Calculated properties

## low-cristobalite SiO2 (101) facet terminated by single silanols at 4.9/nm², Si atom (in C4H11NSi; bonded to H and N, and to O of the surface) of the adsorbed product of the step O-SiH2(NEt2)* + H → O-SiH(NEt2)* + H2 (earlier: SiH2(NEt2)2 binds at O-H and loses NEt2 as HNEt2), at a coverage of 0.61/nm²
HSE06 ΔSCF on r²SCAN+rVV10 geometries results
remark: not checked against measurements; the product may have lower forms
core-level Si 2p3/2 binding-energy shift (relative to Si bonded to 2 H and 2 N in gaseous SiH2(NEt2)2): 1.00 eV